{"compound": "S1 Zn1", "space_group": "P63mc", "system": "hexagonal wurtzite, shear plane (0001), shear direction [1-100], cell otherwise free to deform", "method": "r2SCAN meta-GGA", "true shear stress (at 1.4% shear strain) [GPa]": 0.41, "true shear stress (at 3.5% shear strain) [GPa]": 1.03, "true shear stress (at 7% shear strain) [GPa]": 2.03, "true shear stress (at 10.5% shear strain) [GPa]": 2.97, "true shear stress (at 14% shear strain) [GPa]": 3.82, "true shear stress (at 17.5% shear strain) [GPa]": 4.54}
{"compound": "amorphous Pd80Si20 with one Pd atom replaced by Be", "system": "arithmetic mean over sites", "method": "r2SCAN meta-GGA", "remark": "a learned potential made the glass", "magnetic moment of Be [μB]": 0, "distance from Be to its nearest atom [Å]": 2.34}
{"compound": "reaction NiCp2* → Ni(cyclo[CCHCHCHCH])(Cp)* + H* on Ni/Si-terminated NiSi(111) precovered with 5.2 CH3 per nm²", "system": "1.54 nm² of surface per periodic cell", "method": "harmonic transition-state theory on r2SCAN+rVV10//rev-vdW-DF2", "remark": "the same calculation in rev-vdW-DF2 missed its lab check on clean surfaces' barriers; the barrier may be too high, as the path starts above the reactants' lowest state; the layer rearranges into a higher form than its reference, and a lower one may exist; may be too fast, as any rise to the separated fragments isn't counted", "log10 of the forward rate constant in s⁻¹ (200 °C)": -0.4, "log10 of the forward rate constant in s⁻¹ (300 °C)": 2.0, "log10 of the forward rate constant in s⁻¹ (400 °C)": 3.7, "log10 of the reaction probability per collision from the gas (300 °C, if the layer doesn't block it)": -14.5}
{"compound": "SiMe3(NMe2) adsorbed on α-quartz SiO2(0001) with 9.7 F per nm²", "system": "non-dissociative adsorption, θ = 0.70 nm⁻²", "method": "r2SCAN+rVV10", "net Bader charge on the adsorbate [e]": 0.12, "vacuum level shift on adsorption [eV]": -1.20}